We ran r2SCAN+rVV10 on a surface Zn atom (bonded to 3 O, and to N of the adsorbate; 1.2 Å below the adsorbate-free surface's top heavy atom) beside intact adsorbed SiMe3(NMe2) on hydroxylated wurtzite ZnO(0001) with a bridging OH density of 5.6 × 10¹⁴ cm⁻² (at a coverage of 0.92/nm²) (remark: the slab has an unscreened polarization field; a bond of the surface opens) and found that its bond length Zn-O is 1.98 Å and its bond length Zn-N (to the adsorbate) is 2.22 Å.

When the gas-phase dissociative electron attachment e⁻ + SbH(iPr)2 → Sb(iPr)2 + H⁻ is calculated with CCSD(T)//ωB97X-D3(BJ) (remark: not checked against measurements), the thermochemical threshold energy at 0 K is 2.10 eV.

When the reaction Rh(C2H4)2(acac)* → Rh(C2H4)(acac)* + C2H4* on Rh(211) precovered with 11.2 H per nm² (1.78 nm² cell, acac: acetylacetonate) is calculated with optB88-vdW//rev-vdW-DF2 (remark: the same calculation in rev-vdW-DF2 missed its lab check on clean surfaces' barriers; DFT didn't follow the whole path; it binds differently on the clean surface), the energy of the transition state less that on the clean surface, both relative to the gas is 0.68 eV.

When the V_Nb–O complex in niobium(IV) carbide (NbC) in Fm-3m (5 Nb neighboring O, with off-lattice displacement of host C) is calculated with r2SCAN meta-GGA, the shortest O-Nb distance is 2.22 Å, the distance of O from the nearest ideal C site (a vacated one) is 0.17 Å and the distance of O from the nearest vacated Nb site is 2.4 Å.

We ran harmonic transition-state theory on optB88-vdW//rev-vdW-DF2 on cleavage of hydrogen from surface-bound CH3CH2CH2, with CH3CH2CH and H both staying adsorbed, on Mo5Si3(110) terminated by silicon (remark: the same calculation in rev-vdW-DF2 missed its lab check on barriers; the barrier may be too low, as DFT didn't follow the whole path) and found that its log10 of the forward rate constant in s⁻¹ (200 °C) is 5.7, its log10 of the forward rate constant in s⁻¹ (300 °C) is 7.0, its log10 of the forward rate constant in s⁻¹ (400 °C) is 7.9 and its log10 of the backward rate constant in s⁻¹ (300 °C, per site at unit coverages) is 5.8.

We ran HSE06 hybrid DFT on a regular Si atom (as a self-trapping site) near the interface of HfO2/SiO2 on Si(001) (model 2) (first SiO2/a-HfO2 interface (no. 2), 0.5 Å inside the HfO2, site coordination 4 O) (remark: one site in one model) and found that its net spin moment (charge state 0) is 0.00 μB.

When a single W adatom on Nb(110) is calculated with r2SCAN+rVV10, the distance to the nearest Nb atom (at the easiest hop's saddle) is 2.39 Å, the height above the clean surface's outermost atom (at the easiest hop's saddle) is 1.75 Å, the Bader charge (at the easiest hop's saddle) is -0.58 e and the magnitude of its Hirshfeld spin moment (at the easiest hop's saddle) is 0.00 μB.

We ran B3LYP-D4/C-PCM on the second transition state in the aqueous cleavage of the Si-O bond of Si(OH)3-OH by OH⁻ (no further explicit waters, etchant at 1 mol/L, associative path; at this point: Si-O breaks) and found that its Si-O distance (bond to the leaving group) is 2.399 Å and its magnitude of the imaginary frequency is 196 cm-1.

We ran r2SCAN+rVV10 on Cr-substituted GaN in the rocksalt structure (Cr cation-site fraction 16.7%) (stress-free, Ga40Cr8N48 SQS supercell, one configuration) (remark: not checked against measurements; an electronic state is unsure) and found that its lattice constant a is 4.204 Å.

When B_{i} diffusion in hafnium (Hf) in P63/mmc (transport along [001], the axis of lowest mobility) is calculated with r2SCAN + harmonic transition-state theory (remark: this method missed its lab check on diffusivities), the log10 of the diffusivity in m²/s (100 °C) is -35.4, the log10 of the diffusivity in m²/s (400 °C) is -22.2, the log10 of the diffusivity in m²/s (800 °C) is -16.1, the activation energy of diffusion (Arrhenius slope at 400 °C) is 2.20 eV and the log10 of the diffusion prefactor D0 in m²/s (400 °C) is -5.7.

We ran HSE06 hybrid DFT on a vacancy of O next to a vacancy of O in θ-Al2O3 in C2/m (charge -1, spin 1/2, on the O site with 3 Al at a mean 1.83 Å and the O site with 3 Al at a mean 1.79 Å, about C1 symmetry, nucleus: Al with 4 O at 1.89 to 2.07 Å, with the most spin) (remark: the isotropic part lacks core polarization) and found that its principal ²⁷Al hyperfine value (smallest in size) is 744 MHz, its principal ²⁷Al hyperfine value (middle in size) is 748 MHz and its principal ²⁷Al hyperfine value (largest in size) is 801 MHz.

We ran r2SCAN+rVV10 on the reaction Ge-S + NH3 → Ge-NH2 + H-S of one molecule with one Ge-S bond in GeS2 glass (reaction at the bond whose TS lies lowest of those examined) (remark: barely checked against measurements; a learned potential made the glass; probably about 0.2 eV too low, to judge by coupled cluster on molecules; the attacked bond doesn't fully break) and found that its activation barrier (from the molecule's lowest state beside the bond) is 1.67 eV.

We ran LAK on r2SCAN geometries on an O atom (bonded to 3 Ga at 1.86 to 1.98 Å) in non-crystalline Ga-Zn oxide of metal composition Ga:Zn = 5:1 (sample 3, generated by quenching, no defect introduced) (remark: such values missed their lab check; a learned potential made the glass; the sign means little, as η is near 1) and found that its quadrupole coupling C_Q of ¹⁷O is -4.85 MHz.

We ran RPBE//r2SCAN+rVV10 on the reaction In* + 3 F* + THF(g) → In vacancy + InF3(THF)(g) at a top In atom (originally bonded to 3 O and 3 F) on F-terminated bixbyite In2O3(111) (3.4 F nm⁻²) (in-plane supercell area: 1.78 nm2) (remark: not checked against measurements) and found that its overall reaction energy per atom removed is 3.01 eV.

When the conversion of adsorbed RuCl2(CO)3 and adsorbed AlCl3 into adsorbed RuCl(CO)3 and adsorbed AlCl4 on Al/Ru-terminated RuAl(110) is calculated with optB88-vdW//rev-vdW-DF2 (remark: this method puts whole depositions too far uphill), the reaction energy (each species adsorbed separately) is -0.23 eV.

We ran DFT (PBEsol) on In at the symmetric [1-100] tilt grain boundary with (11-21) boundary plane in hcp Ru (one solute per 0.84 nm² of boundary area) (remark: only its sign in r2SCAN was checked against measurements) and found that its Rice-Wang change in the work of separation per solute atom (negative if embrittling) (solute left where the cleavage finds it) is -1.96 eV.

When the elementary step Ni(CH2CHCH2)2* → Ni(CH2CHCH2)* + CH2CHCH2* on NiSi(111) (Ni/Si termination) precovered with 5.2 I per nm² (periodic surface cell of 1.16 square nanometres) is calculated with harmonic transition-state theory on optB88-vdW//rev-vdW-DF2 (remark: the same calculation in rev-vdW-DF2 missed its lab check on clean surfaces' barriers; the saddle has no imaginary mode on a rigid slab; the surface itself rearranges; may be too fast, as any rise to the separated fragments isn't counted), the log10 of the reaction probability per collision from the gas (300 °C, if the layer doesn't block it) is -1.8.

We ran RPBE + harmonic transition-state theory on rescaled rev-vdW-DF2 geometries and vibrations on outward migration of hydrogen at Mo(111) (hydrogen coverage 1.9 nm⁻², from the most favorable site 2.15–4.3 Å beneath the surface to the most favorable one at most 2.15 Å beneath it, neglecting quantum tunneling) (remark: the same calculation in rev-vdW-DF2 missed its lab check) and found that its log10 of the rate constant in s⁻¹ (200 °C) is 10.8, its log10 of the rate constant in s⁻¹ (300 °C) is 11.2 and its log10 of the rate constant in s⁻¹ (400 °C) is 11.5.

When a Zr atom (in C6H16N2Zr; bonded to 2 N, and to 2 O of the surface) of the adsorbed product of the step O-H* + O-Zr(NEtMe)3* → (O)2Zr(NEtMe)2* + HNEtMe (earlier: Zr(NEtMe)4 binds at O-H and loses NEtMe as HNEtMe) on amorphous SiO2 with a surface OH density of 4.1 nm⁻² (at a coverage of 0.69/nm²) is calculated with r2SCAN on r2SCAN+rVV10 geometries (remark: one small patch, and a learned potential made the glass; the surface is metastable, as it has a lower form; the product may have lower forms), the Bader charge of Zr (ground state) is 2.44 e, the Bader charge of Zr (with the core hole, counting its charge) is 2.40 e and the adsorbate's gain of Bader electrons with the core hole (which overstates the charge transfer) is 0.30.

We ran rev-vdW-DF2 on Ni(iPr-dad)2 adsorbed on Al-terminated Ni2Al3(10-11) (iPr-dad: 1,4-diisopropyl-1,4-diazabutadiene) and found that its zero-point energy change on adsorption is -0.03 eV, its net Bader charge on the adsorbate is -1.69 e, its work function change on adsorption (one adsorbate per 1.93 nm²) is -0.73 eV and its highest harmonic wavenumber of the adsorbate is 3052 cm-1.

When the complex of SiCl2(CH3)2 with AlH(CH3)2 formed when SiHCl2CH3 and Al(CH3)3 exchange ligands in the gas phase (spin multiplicity 1) is calculated with ωB97X-D3(BJ), the entropy at 298 K and 1 bar relative to the separated reactants is -167.0 J/(mol K), the Cl-Al distance (additional bond between the two reactants) is 2.56 Å, the Cl-Al Mayer bond order (additional bond between the two reactants) is 0.31 and the total Hirshfeld charge on the first reactant's atoms is 0.06 e.

We ran RPBE on r2SCAN geometries on Ge diffusing by the vacancy mechanism in zirconium monocarbide (ZrC) in Fm-3m (C-site species + V_C pair, chemical-potential range cut off by elemental precipitation or spontaneous vacancies, stability against other compounds not imposed) (remark: the same calculation in r2SCAN missed its lab check; diffusion in real samples may be far faster) and found that its activation energy of diffusion with equilibrium vacancies (Zr-rich) is 2.62 eV and its activation energy of diffusion with equilibrium vacancies (C-rich) is 3.50 eV.

When an ordered alloy with Ge substituting for 1 of 8 In atoms in indium(III) phosphide (InP) in F-43m (In7GeP8 (F-43m), uncharged cell, stretched in the [111] direction with all other strains free to relax) is calculated with r2SCAN meta-GGA, the distance between the Ge-P neighbours that the load stretches most (at 12.5% tensile strain) is 2.850 Å, the distance between the Ge-P neighbours that the load stretches most (at 15% tensile strain) is 2.989 Å, the distance between the Ge-P neighbours that the load stretches most (at 17.5% tensile strain) is 3.154 Å and the distance between the Ge-P neighbours that the load stretches most (at 20% tensile strain) is 3.332 Å.

We ran HISS on an O vacancy near the interface of amorphous Al2O3 on cubic bixbyite In2O3(001) (site in the amorphous Al2O3 film, 3.0 Å off interface 1, CN = 3 (Al)) (remark: one site in one model; a metastable level in HSE06; the same calculation in HSE06 missed its lab check) and found that its transition level above valence band of bixbyite In2O3 (+1/0) is 3.44 eV.